Calculated properties

Calculations on RhIn$_{15}$O$_{24}$ (C2) with HSE06 yield a mean atomic volume of 12.9 Å^3/atom.